Computed values

Calculations on an O atom (bonded to 1 Ga and 2 Zn; 3.17 Å from the defect) at an O vacancy holding one H (charge -1; as H on metal; the missing O was bonded to 2 In and 1 Zn; nearest metals In at 2.1 Å, In at 2.1 Å, Zn at 2.2 Å, Zn at 2.7 Å and Zn at 3.6 Å) in low-density amorphous structure of InGaZnO4 at 4.75 grams per cubic centimetre with r²SCAN (remark: such values missed their lab check; a learned potential made the glass; metals trap two of the electrons, and in HSE06 such forms are almost never as stable as charge +1) yield a C_Q (e²qQ/h) of ¹⁷O of 4.40 MHz and a η (EFG) of 0.78.